[DFT (r2SCAN)] cubic BN (space group F4̄3m), Mg substitutional on B neighboring an O substitutional on N, charge 0, atom: Mg with 1 O at 1.81 Å and 3 N at 1.82 Å, part of the defect: net Bader charge on Mg in the ground state = 1.56 e
[G0W0@ωB97X-D3(BJ)//ωB97X-D3(BJ)] gaseous n-Si4H10, name: tetrasilane: EB of occupied level 1 (numbered from the HOMO, degenerate levels grouped) = 10.0 eV, EB of occupied level 2 (numbered from the HOMO, degenerate levels grouped) = 10.5 eV, EB of occupied level 3 (numbered from the HOMO, degenerate levels grouped) = 11.4 eV, EB of occupied level 4 (numbered from the HOMO, degenerate levels grouped) = 12.3 eV, EB of occupied level 5 (numbered from the HOMO, degenerate levels grouped) = 12.7 eV, EB of occupied level 6 (numbered from the HOMO, degenerate levels grouped) = 13.1 eV
[HSE06 ΔSCF on r²SCAN+rVV10 geometries] hydroxylated (010) surface of β-Ga₂O₃ with OH densities of 5.8 nm⁻² (terminal) and 5.8 nm⁻² (bridging), Zn atom (in HOZn; bonded to O, and to 3 O of the surface) of the adsorbed product of the step O-ZnEt* + H2O → O-Zn(OH)* + C2H6 (earlier: ZnEt2 binds at O-H and loses Et as C2H6), coverage 0.73 per nm² (remark: not checked against measurements; the product may have lower forms): core-level Zn 2p3/2 binding-energy shift relative to Zn bonded to 2 C in gaseous ZnEt2 = -1.03 eV
[RPBE ΔSCF on r²SCAN+rVV10 geometries] TiN(111), with a full layer of NH in the places of the next N, Hf atom (bonded to 4 Br, and to 3 N of the surface) of intact adsorbed HfBr4, coverage 1.08 per nm² (remark: not checked against measurements; an idealized termination; less sure for a transition metal in a compound): work-function-corrected Hf 4f7/2 binding energy shift vs. Hf with 4 bonded Br neighbours in HfBr₄ vapour (Φ of the adsorbate-free surface added) = -4.72 eV
[hybrid DFT (HSE06)] N on O's site near the interface of amorphous HfO2 on amorphous InGaZn4O7, 1.7 Å into the amorphous HfO2 from interface 2, at a site bonded to 3 Hf, Fermi level at the VBM of amorphous InGaZn4O7, against N2 molecules and O2 molecules (remark: one site in one model; includes a wider rearrangement of the stack; not converged with the cell's size; its depth differs with its charge; not checked against measurements): formation energy (q = +2) = 1.01 eV
[HSE06 on r²SCAN geometries] gallium zinc oxide (amorphous, 1 Ga per 5 Zn), O atom (bonded to 1 Ga and 3 Zn; 3.25 Å from the defect) at interstitial H (charge +1; as a hydroxyl; nearest metals Ga at 2.4 Å, Zn at 2.4 Å, Zn at 2.5 Å, Ga at 2.6 Å and Zn at 2.7 Å) (remark: such values missed their lab check; a learned potential made the glass): ¹⁷O quadrupole coupling constant (C_Q) = -3.03 MHz
[r²SCAN on r²SCAN+rVV10 geometries] amorphous Si₂N₂O slab with 1.7 NH₂/nm², 3.4 OH/nm² and 3.4 NH/nm² on its surface, intact adsorbed HfCl4, coverage 0.85 per nm² (remark: one small patch, and a learned potential made the glass; the surface is metastable, as it has a lower form): adsorption-induced vacuum level shift ΔE_vac (relative to the surface without adsorbate) = 1.22 eV
[r²SCAN+rVV10] Co_2 cluster on α-cristobalite SiO₂(101) with 4.9 single silanols per nm², lowest form found, unreacted with the surface (remark: this method missed its lab check; the reference is hcp Co, though this method puts fcc lower): energy per atom relative to the bulk metal = 3.18 eV
[DFT-LDA] ZnO (wurtzite), Ga content 12.5% of cation sites, compensating cation vacancies 6.25% of cation sites, stress-free, one quasi-random Zn39Ga6O48 cell, single domain (remark: the same calculation in r2SCAN+rVV10 missed its lab check): piezoelectric modulus d33 = 13.3 pm/V, piezoelectric modulus d31 = -5.9 pm/V, piezoelectric modulus d15 = -12.6 pm/V, thin-film piezoelectric coefficient d33,f along c, substrate-clamped = 7.22 pm/V
[r²SCAN+rVV10//rev-vdW-DF2] reaction MoH2(EtCp)2* → MoH2(EtCp)* + (EtCp)* on Mo(110) precovered with 9.1 H per nm², 1.75 nm² cell (remark: the same calculation in rev-vdW-DF2 missed its lab check on clean surfaces' barriers; only an estimate, as no saddle converged): transition-state level on the energy profile, with the gas-phase reactant as zero = -4.30 eV, coverage-induced shift of the transition-state energy from its clean-surface value, both relative to the gas phase = 0.54 eV
[harmonic transition-state theory on RPBE//rev-vdW-DF2] MoF₆(ads) → MoF₅(ads) + F(ads) on Si-terminated Mo₅Si₃(110) (remark: the saddle is mainly another motion than the bond's breaking; further bonds break past the saddle): log10 of the forward rate constant in s⁻¹ at 200 °C = 6.3, log10 of the forward rate constant in s⁻¹ at 300 °C = 7.4, log10 of the forward rate constant in s⁻¹ at 400 °C = 8.2, log10 of the backward rate constant in site⁻¹ s⁻¹ at 300 °C and unit coverages = 1.4, log₁₀ of the surface reaction probability per collision from the gas phase at 300 °C = -1.4
[PBEsol on HSE06 geometries] HfO2 (space group Pca21), F on O's site next to N on O's site, charge +1, spin 1/2, on the O site with 3 Hf at a mean 2.10 Å and the O site with 3 Hf at a mean 2.10 Å, about C1 symmetry, nucleus: O with 4 Hf at 2.12 to 2.24 Å, 2.79 Å from the atom with the most spin (remark: the electron may be partly the host's own): isotropic hyperfine parameter a for ¹⁷O = -7.37 MHz, electron–nuclear dipolar coupling constant T for ¹⁷O (A∥ = A_iso + 2T) = -4.56 MHz, quadrupolar coupling constant χ of oxygen-17 = -1.54 MHz, spin-up minus spin-down electron count in the atom's Voronoi cell = 0.028 electrons
[r²SCAN+rVV10//rev-vdW-DF2] Co(CO)₃(NO)(a) → Co(CO)₃(a) + NO(a) on Si-terminated CoSi₂(111) with 2.7 adsorbed N(CH₃)₂ per nm², 1.12 nm² cell (remark: the same calculation in rev-vdW-DF2 missed its lab check on clean surfaces' barriers; DFT didn't follow the whole path): reaction barrier measured from the adsorbed reactant = 0.25 eV
[DFT (PBEsol)] antipolar Pbca phase of Hf₀.₅Zr₀.₅O₂ with Ga and P substituted on 3.12% and 3.12% of the cation sites, respectively, stress-free, one quasi-random Hf15Zr15GaPO64 cell (remark: not checked against measurements): computed bandgap (counting any defect levels) = 3.8 eV
[RPBE-D3//r²SCAN+rVV10] CF₂ on clean tetragonal SrTiO₃(001) with an outermost TiO₂ layer, coverage 0.83 per nm², intact (remark: not checked against measurements; the real surface's reconstruction is left out; at best metastable, as a reacted form is lower in r2SCAN+rVV10): adsorption energy, negative when adsorption is favourable = -1.75 eV
[harmonic transition-state theory on optB88-vdW//rev-vdW-DF2] reaction Ru(dmbd)(CO)3* → Ru(CH3C(CH2)C(CH2)CH2)(CO)3* + H* on Al-terminated RuAl(100) precovered with 14.9 Al per nm², 1.61 nm² cell, dmbd: 2,3-dimethylbutadiene (remark: the same calculation in rev-vdW-DF2 missed its lab check on clean surfaces' barriers; the surface itself rearranges; an adsorbed state may be short-lived; the barrier may be far too high, as the path may not begin at the reactant's lowest pose; the layer is metastable; DFT didn't follow the whole path; may be too fast, as any rise to the separated fragments isn't counted): log10 of the forward rate constant in s⁻¹ at 200 °C = -2.2, log10 of the forward rate constant in s⁻¹ at 300 °C = 0.4, log10 of the forward rate constant in s⁻¹ at 400 °C = 2.2